Al5CuNi2 in R3m, (11-20) facet, d_slab = 4.2 Å / HSE03 (remark: doubtful: it includes the strain energy of another functional's geometry) / specific surface energy: 1.38 J/m^2
Ni4Cu3 in I4/mmm / EAM (force field) / G_Hill: 66.66 GPa / Young's modulus (Voigt–Reuss–Hill average): 176.3 GPa / C11: 276.1 GPa / C12: 78.53 GPa / C13: 142.3 GPa / C33: 212.4 GPa